Calculated properties

Q: What does DFT (PBEsol) give for GaBP2 (P-4m2) (+0.5% uniaxial strain along [001]) (remark: without LO-TO splitting)?
A: The top optical phonon is 674 cm⁻¹.

Q: What does rMS-RPBEl give for PtPd (Pmmn)?
A: The volume is 14.8 Å³ per atom.

Task: estimate the r2SCAN meta-GGA result for In₄P₂AsSb (P-4m2).
Answer: shear modulus (Hill average) 29.09 GPa, Young's modulus (Hill average) 74.85 GPa, elastic constant C11 105.0 GPa, elastic constant C12 25.28 GPa and elastic constant C13 45.40 GPa

Task: estimate the HSE06 hybrid DFT result for CaPtN (P42/mmc) (+3% biaxial strain in the (110) plane) (remark: without LO-TO splitting).
Answer: top optical phonon 886 cm⁻¹